[BLYP] lanthanum palladium gold germanide (LaPdAuGe₂), (100)-cut slab, ca. 9 Å thick, in the ordered crystal's own setting, outermost Au sites occupied by Ag: work function = 3.5 eV